Computed values

## Ba-Rh-Al compound BaRh3Al2 [No. 191], in the BaRh3Sn2 lattice
WC results
remark: doubtful: the k-mesh, or the interpolation on it, may be too coarse
average DOS within approximately ±0.2 eV of the Fermi level: 0.561 states/eV per atom

## Au [Fm-3m]
LDA results
average DOS within approximately ±0.2 eV of the Fermi level: 0.280 states/eV per atom
average electron speed at the Fermi level: 13.49 10⁵ m/s
polarization-averaged intraband plasma energy: 9.026 eV
direction-averaged ρλ: 8.257 10⁻¹⁶ Ω m²
experiment: plasma energy = 9 eV (Drude, interband term separate)

## AlV3O6 (aluminum vanadium oxide) [No. 146]
SOGGA results
remark: not the ground state
average DOS within approximately ±0.2 eV of the Fermi level: 0.726 states/eV per atom
electron spin polarization in an energy window around E_F: 86.13 %
largest on-site spin moment: 1.865 μ_B

## Mo-Cu compound MoCu2 [No. 123]
r2SCAN results
average DOS within approximately ±0.2 eV of the Fermi level: 0.780 states/eV per atom
polarization-averaged intraband plasma energy: 6.704 eV
intraband plasma energy for polarisation parallel to the basal plane: 6.290 eV
intraband plasma energy for polarisation parallel to the c axis: 7.464 eV
direction-averaged ρλ: 7.730 10⁻¹⁶ Ω m²
basal-plane ρλ: 8.963 10⁻¹⁶ Ω m²

## Li-Hf-Cu compound LiHfCu4 [No. 216]
BEEF-vdW results
average DOS within approximately ±0.2 eV of the Fermi level: 0.575 states/eV per atom

## TiSTe [No. 12]
vdW-DF2 results
average DOS within approximately ±0.2 eV of the Fermi level: 0.367 states/eV per atom

## Ti-Ag-Al compound Ti2AgAl3 [No. 156]
PBEsol results
average DOS within approximately ±0.2 eV of the Fermi level: 0.723 states/eV per atom
G_VRH: 36.67 GPa
VRH Young's modulus: 98.51 GPa
C11: 150.4 GPa
C12: 88.87 GPa
C13: 59.33 GPa

## Zn-Pt-In compound ZnPt2In [No. 25], -0.5% isotropic strain within the (010) plane
r2SCAN results
average DOS within approximately ±0.2 eV of the Fermi level: 0.251 states/eV per atom
average electron speed at the Fermi level: 11.39 10⁵ m/s
elastic strain energy: 0.612 meV/atom
mean in-plane stress (negative in compression): -1.228 GPa

## Hf2WB2 [P4/mbm], on the lattice of Ta2WB2
vdW-DF-cx results
average DOS within approximately ±0.2 eV of the Fermi level: 0.418 states/eV per atom

## Ta4CN3 [Pm]
HSE06 results
average DOS within approximately ±0.2 eV of the Fermi level: 0.321 states/eV per atom

## W3Al5 [Pmmm], on the lattice of Nb3Al5
HSE06 results
average DOS within approximately ±0.2 eV of the Fermi level: 0.534 states/eV per atom

## TiNiSi2 (titanium nickel silicide) [No. 31]
HSE06 results
average DOS within approximately ±0.2 eV of the Fermi level: 0.245 states/eV per atom

## La2Cu2GeSn [No. 187]
r2SCAN results
average DOS within approximately ±0.2 eV of the Fermi level: 0.376 states/eV per atom
intraband plasma energy for polarisation parallel to the basal plane: 2.448 eV
basal-plane ρλ: 42.52 10⁻¹⁶ Ω m²

## Sc2HfIr2 [P-3m1], +2.25% uniaxial strain along [11-20]
vdW-DF3-opt2 results
average DOS within approximately ±0.2 eV of the Fermi level: 0.605 states/eV per atom
elastic strain energy: 4.055 meV/atom
uniaxial normal stress (compression negative): 3.074 GPa

## ScZrAl4 [F-43m]
PBEsol results
average DOS within approximately ±0.2 eV of the Fermi level: 0.399 states/eV per atom
polarization-averaged intraband plasma energy: 2.666 eV
direction-averaged ρλ: 26.13 10⁻¹⁶ Ω m²

## LaTi2Si4 [I4/mmm], on the lattice of LaTi2Ga4
SOGGA results
average DOS within approximately ±0.2 eV of the Fermi level: 0.519 states/eV per atom